Calculated properties

Within r2SCAN+U, WP$_{2}$O$_{7}$ (P2$_{1}$) is found to have a minimum phosphorus–oxygen bond distance d$_{min}$ of 1.49 Å and a minimum tungsten–oxygen bond distance d$_{min}$ of 1.99 Å.
Within DFT (r2SCAN), YNiP (P$\bar{6}$m2) is found to have a minimum nickel–phosphorus bond distance d$_{min}$ of 2.23 Å, a minimum yttrium–nickel bond distance d$_{min}$ of 2.93 Å and a minimum yttrium–phosphorus bond distance d$_{min}$ of 2.94 Å.
TaCo2Ni (P4/mmm) was studied in DFT (r2SCAN), where its minimum cobalt–nickel bond distance d$_{min}$ equals 2.54 Å and its minimum tantalum–cobalt bond distance d$_{min}$ equals 2.54 Å.
Within r2SCAN+rVV10, Ba3Ce2ThAs6 (C2/m) is found to have a minimum cerium–arsenic bond distance d$_{min}$ of 2.96 Å, a minimum thorium–arsenic bond distance d$_{min}$ of 3.00 Å and a minimum barium–arsenic bond distance d$_{min}$ of 3.31 Å.
Within r2SCAN+U, Na$_{2}$VO(P$_{2}$O$_{7}$) (P2$_{1}$/c) is found to have a minimum phosphorus–oxygen bond distance d$_{min}$ of 1.50 Å, a minimum vanadium–oxygen bond distance d$_{min}$ of 1.62 Å and a minimum sodium–oxygen bond distance d$_{min}$ of 2.28 Å.
KNaP3 (Fmmm) was studied in DFT (r2SCAN), where its P–P nearest-neighbor distance equals 2.15 Å, its minimum sodium–phosphorus bond distance d$_{min}$ equals 3.02 Å and its minimum potassium–phosphorus bond distance d$_{min}$ equals 3.32 Å.
Sr$_{4}$Mg$_{3}$Ga (P4/mmm) was studied in DFT (r2SCAN), where its minimum strontium–gallium bond distance d$_{min}$ equals 3.40 Å and its minimum strontium–magnesium bond distance d$_{min}$ equals 3.60 Å.
Within r2SCAN+U, Mn2CrO4 (P-1) is found to have a minimum manganese–oxygen bond distance d$_{min}$ of 1.90 Å and a minimum chromium–oxygen bond distance d$_{min}$ of 1.97 Å.
CsLuUS$_{5}$ (Cmcm) was studied in r2SCAN+rVV10, where its S–S nearest-neighbor distance equals 2.09 Å, its minimum lutetium–sulfur bond distance d$_{min}$ equals 2.64 Å, its minimum uranium–sulfur bond distance d$_{min}$ equals 2.78 Å and its minimum cesium–sulfur bond distance d$_{min}$ equals 3.53 Å.
C13H14ClN3O3 (P-1) was studied in r2SCAN+rVV10, where its minimum hydrogen–oxygen bond distance d$_{min}$ equals 0.97 Å, its minimum hydrogen–nitrogen bond distance d$_{min}$ equals 1.03 Å, its minimum carbon–hydrogen bond distance d$_{min}$ equals 1.08 Å, its minimum carbon–oxygen bond distance d$_{min}$ equals 1.23 Å, its minimum carbon–nitrogen bond distance d$_{min}$ equals 1.29 Å and its C–C nearest-neighbor distance equals 1.38 Å.
Within DFT (r2SCAN), BiGaHfO$_{5}$ (C2/c) is found to have a minimum gallium–oxygen bond distance d$_{min}$ of 1.83 Å, a minimum hafnium–oxygen bond distance d$_{min}$ of 2.04 Å and a minimum bismuth–oxygen bond distance d$_{min}$ of 2.23 Å.
Within DFT (r2SCAN), MoPd6Sn (P4/mmm) is found to have a minimum molybdenum–palladium bond distance d$_{min}$ of 2.75 Å, a Pd–Pd nearest-neighbor distance of 2.75 Å and a minimum palladium–tin bond distance d$_{min}$ of 2.79 Å.
Within DFT (r2SCAN), MgAg$_{6}$Ge (P4/mmm) is found to have an Ag–Ag nearest-neighbor distance of 2.88 Å, a minimum silver–germanium bond distance d$_{min}$ of 2.89 Å and a minimum magnesium–silver bond distance d$_{min}$ of 2.89 Å.
Li$_{4}$CeSc$_{3}$S$_{8}$ (R$\bar{3}$m) was studied in DFT (r2SCAN), where its minimum lithium–sulfur bond distance d$_{min}$ equals 2.58 Å, its minimum scandium–sulfur bond distance d$_{min}$ equals 2.61 Å and its minimum cerium–sulfur bond distance d$_{min}$ equals 2.76 Å.
ScGe3Te6 (P21/m) was studied in r2SCAN+rVV10, where its minimum germanium–tellurium bond distance d$_{min}$ equals 2.62 Å and its minimum scandium–tellurium bond distance d$_{min}$ equals 3.00 Å.
Within DFT (r2SCAN), Ca$_{2}$Au$_{2}$ZnIn$_{3}$ (Cm) is found to have a minimum gold–zinc bond distance d$_{min}$ of 2.72 Å, a minimum gold–indium bond distance d$_{min}$ of 2.81 Å and a minimum calcium–gold bond distance d$_{min}$ of 3.00 Å.